formula; space group; case; method; result
Ag2YSr; P4/mmm; same cell size and shape as SrCaAg2; HSEsol; average Fermi velocity 5.317 10⁵ m/s
NiPd3Si2; P-4m2; -; r2SCAN+rVV10; mean atomic volume 14.5 Å^3/atom